Computed values

Task: estimate the PBEsol result for body-centered cubic sodium.
Answer: intraband plasma frequency ω_p (isotropic average) 6.046 eV and ⟨ρλ⟩ (orientational average) 13.90 10⁻¹⁶ Ω m²
When it is measured, the plasma energy is 5.71 eV (bcc, optical).

Q: What does PBE give for Pd (palladium) (space group Fm-3m)?
A: The intraband plasma frequency ω_p (isotropic average) is 7.035 eV and the ⟨ρλ⟩ (orientational average) is 4.336 10⁻¹⁶ Ω m².
Measurements on Pd (Fm-3m) find a plasma energy of 5.67 eV (from infrared Drude fit, optical).

Task: estimate the PBE result for CsCl-type HgLa.
Answer: intraband plasma frequency ω_p (isotropic average) 4.506 eV and ⟨ρλ⟩ (orientational average) 11.03 10⁻¹⁶ Ω m²

Q: What does PBEsol give for L12 Pd3Ni?
A: The intraband plasma frequency ω_p (isotropic average) is 7.019 eV, the ⟨ρλ⟩ (orientational average) is 4.411 10⁻¹⁶ Ω m², the ΔE_mix vs. Fm-3m Ni and Fm-3m Pd is 29.06 meV per atom, the Poisson's ratio (Voigt–Reuss–Hill average) is 0.348, the longitudinal wave velocity of the polycrystalline aggregate is 5.070 km/s and the transverse acoustic velocity v_T in polycrystalline form is 2.446 km/s.

Task: estimate the PBE result for PbAl (space group P4/mmm).
Answer: intraband plasma frequency ω_p (isotropic average) 9.828 eV, Drude plasma frequency for light polarized in the basal plane 10.01 eV, c-axis unscreened plasma energy 9.445 eV, ⟨ρλ⟩ (orientational average) 7.349 10⁻¹⁶ Ω m², ρλ perpendicular to the c-axis 7.051 10⁻¹⁶ Ω m² and c-axis resistivity scaling figure of merit (ρ_0λ) 8.029 10⁻¹⁶ Ω m²